Calculated properties

[r²SCAN] WNi3Cu2 (Cm): density = 11.65 g/cm³, cohesive energy = 4.99 eV/atom, states at Fermi level = 0.431 per eV per atom
[optB86b-vdW] tetragonal TeO2 (I-42d): density = 6.08 g/cm³, energy above competing phases = 58 meV/atom; vs experiment: TeO2 (paratellurite, P41212): density = 5.99 g/cm³ (298 K)
[r²SCAN] tetragonal FeNbC (P4/nmm): density = 7.56 g/cm³, energy above competing phases = 30 meV/atom, cohesive energy = 6.64 eV/atom, states at Fermi level = 0.20 per eV per atom
[r²SCAN] rhombohedral MnTi15C10 (R3m): density = 4.65 g/cm³, energy above competing phases = 67 meV/atom, cohesive energy = 6.56 eV/atom, states at Fermi level = 0.39 per eV per atom
[GGA-PBEsol] monoclinic MoLaN3 (C2/c): density = 5.78 g/cm³, energy above competing phases = 52 meV/atom
[r²SCAN] orthorhombic Rh2Li10H7 (Pmm2): density = 2.48 g/cm³, cohesive energy = 2.58 eV/atom, states at Fermi level = 0.153 per eV per atom
[r²SCAN+rVV10] InGaSb4 (P3m1): density = 5.97 g/cm³, energy above competing phases = 29 meV/atom, cohesive energy = 2.92 eV/atom, states at Fermi level = 0.12 per eV per atom
[r²SCAN+rVV10] monoclinic Ta2O7C (P21/c): density = 6.45 g/cm³, energy above competing phases = 39 meV/atom, cohesive energy = 7.00 eV/atom
[r²SCAN] orthorhombic Rh2V (Immm): density = 10.50 g/cm³, energy above competing phases = 115 meV/atom, cohesive energy = 5.50 eV/atom, states at Fermi level = 1.11 per eV per atom
[r²SCAN] η-Mn3Mo3C: density = 8.52 g/cm³, energy above competing phases = 11 meV/atom, cohesive energy = 4.93 eV/atom, states at Fermi level = 0.52 per eV per atom
[r²SCAN] cubic GaMn3C (Pm-3m): density = 6.50 g/cm³, energy above competing phases = -5 meV/atom, cohesive energy = 4.19 eV/atom, states at Fermi level = 0.46 per eV per atom
[r²SCAN+rVV10] monoclinic ZrOSe2 (P21/m), without spin polarization: density = 5.39 g/cm³, cohesive energy = 5.41 eV/atom
[r²SCAN+U] MgMn2MoO6 (P-1): density = 4.72 g/cm³, energy above competing phases = 64 meV/atom
[r²SCAN+rVV10] AgCuSF6 (Cmcm): density = 4.14 g/cm³, energy above competing phases = 230 meV/atom, cohesive energy = 3.17 eV/atom
[r²SCAN] orthorhombic TiZr5N2 (Pmma): density = 6.33 g/cm³, energy above competing phases = 29 meV/atom, cohesive energy = 6.36 eV/atom, states at Fermi level = 0.58 per eV per atom
[r²SCAN+rVV10] orthorhombic SeO (Ama2): density = 4.49 g/cm³, energy above competing phases = 382 meV/atom, cohesive energy = 2.96 eV/atom, states at Fermi level = 0.05 per eV per atom
[r²SCAN] μ-Co7Ta6: density = 13.95 g/cm³, energy above competing phases = 55 meV/atom, cohesive energy = 6.35 eV/atom, states at Fermi level = 0.78 per eV per atom
[r²SCAN] rhombohedral Al3Co2Fe3 (R3m): density = 6.58 g/cm³, energy above competing phases = 112 meV/atom, cohesive energy = 4.53 eV/atom, states at Fermi level = 0.31 per eV per atom
[r²SCAN] cubic PtNi (Fm-3m), without spin polarization: density = 14.34 g/cm³, cohesive energy = 4.66 eV/atom, states at Fermi level = 1.934 per eV per atom
[r²SCAN] Pt2In3Al2 (Immm): density = 9.04 g/cm³, energy above competing phases = 70 meV/atom, cohesive energy = 4.30 eV/atom, states at Fermi level = 0.39 per eV per atom
[r²SCAN+rVV10] monoclinic GaGeBi2 (Pm): density = 7.62 g/cm³, energy above competing phases = 49 meV/atom, cohesive energy = 3.00 eV/atom, states at Fermi level = 0.10 per eV per atom
[r²SCAN] cubic AlN (F-43m): density = 3.26 g/cm³, cohesive energy = 5.80 eV/atom; vs experiment: AlN (P63mc): cohesive energy = 267 kcal/mol; AlN (phase not stated): density = 3.26 g/cm³ (298 K, hexagonal)
[r²SCAN] monoclinic ZrCaSe3 (C2/m): density = 4.30 g/cm³, energy above competing phases = 36 meV/atom, cohesive energy = 4.91 eV/atom
[r²SCAN+rVV10] monoclinic Sc3Se3S (Cm): density = 4.40 g/cm³, energy above competing phases = 8 meV/atom, cohesive energy = 5.44 eV/atom, states at Fermi level = 0.33 per eV per atom
[r²SCAN] ThScFe2C2 (P-4m2): density = 7.39 g/cm³, cohesive energy = 6.03 eV/atom, states at Fermi level = 0.321 per eV per atom
[r²SCAN] AgGaO2 (Pna21): density = 6.39 g/cm³, cohesive energy = 4.18 eV/atom
[r²SCAN+rVV10] trigonal MgSrTe2 (P-3m1): density = 4.87 g/cm³, energy above competing phases = 67 meV/atom, cohesive energy = 3.66 eV/atom
[r²SCAN+U+rVV10] trigonal SnSe2O6 (P-3): density = 4.77 g/cm³; vs experiment: SnSe2O6 (α, cubic, Pa-3): density = 4.534 g/cm³ (single crystal, calculated from X-ray cell)
[r²SCAN] K2NiF4-type Ca2GeO4: density = 4.42 g/cm³, energy above competing phases = 99 meV/atom, cohesive energy = 5.48 eV/atom; vs experiment: density = 4.42 g/cm³ (K2NiF4 type, 298 K, X-ray density, X-ray powder diffraction)
[r²SCAN] tetragonal Mg4Na (I-4): density = 1.56 g/cm³, energy above competing phases = 90 meV/atom, cohesive energy = 1.49 eV/atom, states at Fermi level = 0.43 per eV per atom
[r²SCAN+U] tetragonal FeF3 (P41212): density = 3.17 g/cm³, energy above competing phases = 191 meV/atom; vs experiment: FeF3 (R-3c): density = 3.52 g/cm³ (293 K)
[r²SCAN] hexagonal BaCO3 (P-62m): density = 3.96 g/cm³, energy above competing phases = 131 meV/atom, cohesive energy = 5.95 eV/atom; vs experiment: BaCO3 (witherite, Pnma): density = 4.29 g/cm³ (specific gravity)